| formula | symmetry | case | functional | remark | result |
|---|---|---|---|---|---|
| SrCa2Si6 | C2/m, no. 12 | - | r²SCAN | - | elastic constant (C11) 117 GPa; elastic constant (C12) 20.1 GPa; elastic constant (C13) 35.0 GPa; elastic constant (C22) 143 GPa; elastic constant (C23) 68.7 GPa; elastic constant (C33) 98.5 GPa |
| MgAuSb | F-43m, no. 216 | - | r²SCAN | - | permittivity at 633 nm (ε1) 13; permittivity at 633 nm (ε2) 12 |
| CaLaPt8B2 | P6/mmm, no. 191 | - | r²SCAN | - | width of hyperbolic range 0.00 eV; mean interband ε2 from 800 to 2500 nm 38 |
| Mg2Rh3As | R-3m, no. 166 | - | r²SCAN | - | field gradient Vzz (Mg) -1.07 ×10²¹ V/m²; field gradient's asymmetry (Mg) 0.00; quadrupole coupling size (Mg) 5.17 MHz; highest NQR line (Mg) 1.55 MHz; field gradient Vzz (Rh) -7.03 ×10²¹ V/m²; field gradient's asymmetry (Rh) 0.21 |
| LiTl2AgTe4 | I-4, no. 82 | - | r2SCAN + SOC | - | valence split off energy 0.71 eV; valence spin splitting 1 meV; conduction spin splitting 8 meV; conduction spin splitting coefficient α 0.78 eV Å |
| La9Co2In3 | P-3m1 | - | r²SCAN | - | mean interband ε2 from 800 to 2500 nm 40 |
| RbCeTe4 | P4/nbm, no. 125 | - | r2SCAN+rVV10 shifted to the HSE06 gap | - | refractive index at long wavelengths 2.97; electronic permittivity 8.84; refractive index at 589 nm 3.60; birefringence at long wavelengths 0.834; birefringence at 589 nm 1.382; onset of direct absorption at 1 per μm 1.24 eV |
| SrPdF6 | R-3m, no. 166 | - | r²SCAN | - | calculated band gap 2.47 eV |
| La2Pd2Sb | P4/mbm, no. 127 | - | r²SCAN | - | states at the Fermi level 0.67 per eV per atom |
| MnCrSnO6 | P4_2nm, no. 102 | - | r2SCAN+U | - | bulk modulus 233 GPa |
| SrSnVO5 | C2/c, no. 15 | - | r2SCAN+U | elastically unstable | elastic constant (C46) 32.4 GPa |
| ordered Mg0.5Hg0.5Te | P3m1, no. 156 | - | HSE | - | calculated band gap 1.03 eV |
| Be4B6O12Se | I-43m | - | r²SCAN | - | nearest neighbours (B–O) 1.47 Å; nearest neighbours (Be–O) 1.64 Å; nearest neighbours (Be–Se) 2.26 Å |
| ScZr2Pd3 | P4/mmm, no. 123 | - | r²SCAN | - | colour CIELAB (L*) 78; colour CIELAB (a*) 8; colour CIELAB (b*) 32; colour CIELAB (C*) 33 |
| SrPt4Sn | F-43m, no. 216 | - | r²SCAN | - | colour CIELAB (L*) 83; colour CIELAB (a*) -5; colour CIELAB (b*) 3; colour CIELAB (C*) 5 |
| Lu4CoCl5 | C2/m, no. 12 | - | r2SCAN+rVV10 | - | volume 24.3 Å³/atom |
| Mn2PtZn | F-43m, no. 216 | - | r2SCAN + SOC | - | orbital moments (spins along a, Pt) 0.003 μB |
| Ag2S2O7 | C2/m | - | r²SCAN | - | field gradient Vzz (Ag) 4.10 ×10²¹ V/m²; field gradient's asymmetry (Ag) 0.19; field gradient Vzz (S) 9.64 ×10²¹ V/m²; field gradient's asymmetry (S) 0.02; quadrupole coupling size (S) 16.2 MHz; highest NQR line (S) 8.09 MHz |
| Rb2VI4Br2 | C2/m, no. 12 | - | r2SCAN+U+rVV10 shifted to the HSE06 gap | - | refractive index at 589 nm (at 36° from a) 1.29; refractive index at 589 nm (at 45° from c) 1.92; refractive index at 589 nm (along b) 2.06 |
| La2Pd4Zn5 | Fmmm, no. 69 | - | r²SCAN | - | width of hyperbolic range 0.00 eV; mean interband ε2 from 800 to 2500 nm 41 |
| ordered Rb2Sn0.5Si0.5Te3 | P1, no. 1 | Mössbauer signal from 119Sn nuclei | r2SCAN+rVV10 | - | isomer shift against CaSnO3 or SnO2 (Sn) 1.74 mm/s; quadrupole splitting (Sn) 0.95 mm/s; field gradient Vzz (Sn) -10.1 ×10²¹ V/m²; field gradient's asymmetry (Sn) 0.94 |
| LaCrF7 | P2_1/c, no. 14 | - | r2SCAN+U | - | mean electron effective mass 25.00 m_e |
| Mo2Rh2Pt | C2/c, no. 15 | - | r²SCAN | - | permittivity at 633 nm (ε1) -0.97; permittivity at 633 nm (ε2) 41 |
| CaAg2Ga | Pnma, no. 62 | - | r²SCAN | - | nearest neighbours (Ag–Ga) 2.63 Å; nearest neighbours (Ca–Ga) 3.11 Å |